* polar orthorhombic (Pca21) ZrO2, (011) film at +1% biaxial strain, uniform polarization reversal through the tetragonal structure: r²SCAN (remark: not checked against measurements) ferroelectric switching barrier 42.2 meV per formula unit, spontaneous polarization P_s (half the switched charge along c) 48.7 μC/cm2
* amorphous InGaZnO4 capped with amorphous Al2O3, O atom (bonded to 1 Al at 1.79 Å, 1 Ga at 1.90 Å and 1 Zn at 1.97 Å; 4.3 Å from the defect's centre; 1.8 Å into the amorphous InGaZnO4 from the interface) at an O vacancy with added 2 Cl (charge 0; 0.4 Å into the amorphous InGaZnO4 from the interface) in a stack: HSE06 ΔSCF (remark: atoms' shifts narrowly missed their lab check; one small model of the interface; includes a wider rearrangement of the stack) O 1s BE shift (reference: mean peak position inside the amorphous InGaZnO4, defect absent) 0.35 eV
* gaseous BF(NH2), name: amidofluoroboron: binary-encounter-Bethe (BEB) theory on Hartree-Fock orbitals with an ωB97M-V threshold (remark: this method missed its lab check) maximum total EI cross section 5.05 Å²
* amorphous Ga-Zn oxide (Ga:Zn = 1:2), Ga atom (with a share of the trapped electrons; neighbours O at 1.91, 1.93 and 2.00 Å; nearest metal Zn at 2.47 Å; 1.42 Å from the defect) at an O vacancy (charge 0; the missing O was bonded to 1 Ga and 3 Zn; nearest metals Ga at 1.4 Å, Zn at 2.0 Å, Zn at 2.4 Å, Zn at 2.5 Å and Ga at 3.4 Å): r²SCAN (remark: not checked against measurements; a learned potential made the glass; includes a lasting rearrangement of the glass; with the core hole its sign may differ) initial-state Ga 1s binding energy relative to the average for gallium in the defect-free film -0.19 eV, initial-state ΔBE(Ga 1s) vs. the same atom without the defect -0.70 eV
* interstitial F at the Σ5 (310)[001] symmetric tilt grain boundary in fluorite CoSi2, one solute atom per 0.89 nm²: r²SCAN (remark: not checked against measurements; the fracture surfaces are metastable; the host has moments that may be an artifact) free-surface segregation energy from its most stable form, which pushes one Co off its site into an interstice, in bulk CoSi2 (negative if bound) (solute at its most stable site on either fracture surface) -3.75 eV
* ZnO (space group P63mc) doped with 2.6×10²¹ cm⁻³ Hf (6.25% of the Zn sublattice), neutral dopant in a 3m configuration, repeated periodically, cell clamped at the dopant-free r2SCAN lattice, SO coupling ignored: TASK on r2SCAN geometries (remark: not checked against measurements; another form is close in energy, and other methods may prefer it) ΔE on doping of the lowest split VBM level -0.592 eV, weight of the lowest split VBM level in the spectral function 9 %, change in energy with doping of the next-to-lowest level arising from valence band edge splitting 0.043 eV, SW of the 2nd-lowest VBM sublevel 61 %
* Ti GB diffusion, Σ5 (001) twist boundary in fcc Al: r²SCAN (remark: this method missed its lab check; may depend on the cell's width) Ti_Al–V_Al pair migration barrier along [310] 1.33 eV
* the aqueous cleavage of the Ge-O bond of Ge(OH)3-OSiH3 (a cluster model of SiGe's oxide) by HF, 1 further explicit water, etchant at 1 mol/L, associative path: r2SCAN-D4/SMD//B3LYP-D4 (remark: this method missed its lab check; a structure keeps a stray imaginary mode) Gibbs free energy of the first intermediate (adduct) relative to the separated reactants at 25 °C 0.0 kJ mol⁻¹
* AcBbA BcCaB to AcBbA CaAbC sliding transition in a bilayer of α-In2Se3-type Al2Se3 with the fourfold sides facing, stacking listed bottom to top, anions in uppercase: r2SCAN+rVV10 (remark: not checked against measurements; a change to the β form may be easier than sliding) sliding barrier ΔE 13.12 meV per unit cell, energy barrier per unit area for interlayer sliding 1.079 meV/Å^2
* InGaZnO4 in the amorphous phase, Ga atom (bonded to 4 O; 3.86 Å from the defect) at an O vacancy with one H 2.1 Å away (charge -1; as H on metal; the missing O was bonded to 1 Ga and 2 Zn; the metals nearest to the vacant site are Zn at 1.4 Å, Ga at 1.6 Å, Zn at 2.8 Å, Zn at 3.4 Å and Zn at 3.6 Å): LAK on r2SCAN geometries (remark: such values missed their lab check; a learned potential made the glass; metals trap two of the electrons, and in HSE06 such forms are almost never as stable as charge +1) ⁷¹Ga quadrupole coupling C_Q (eQV_zz/h) -16.2 MHz
* baddeleyite-type HfO2, nearest-neighbor N_{i}–Ti_{Hf} pair, total spin moment of 1 μB in the +2 charge state and 0 μB in the +1 charge state: HSE (remark: a lower electronic state was found; the host also self-traps holes; such energies were too low in their lab check) vertical emission energy for radiative hole capture at charge state +1 0.11 eV, vertical photoionisation energy for hole release from charge state +2 4.20 eV
* beta-Ga2O3 (C2/m), N on O's site next to Zn on Ga's site, charge 0, on the O site with 3 Ga at 1.84 to 1.94 Å and the Ga site with 4 O at 1.84 to 1.87 Å: r²SCAN (remark: such values missed their lab check) initial-state ΔE_B(O 1s), defective minus perfect crystal, for a single atom 3.7 Å from the defect centre (lower signed value of 2 site types there) -0.07 eV, O 1s BE shift vs. defect-free bulk in the initial-state approximation (single atom 3.7 Å from the defect centre, higher-valued of 2 environments at this distance) 0.07 eV, O 1s binding energy shift relative to defect-free bulk in the initial-state approximation (single atom 3.8 Å from the defect centre) -0.09 eV, O 1s binding energy shift relative to defect-free bulk in the initial-state approximation (single atom 4.8 Å from the defect centre) 0.24 eV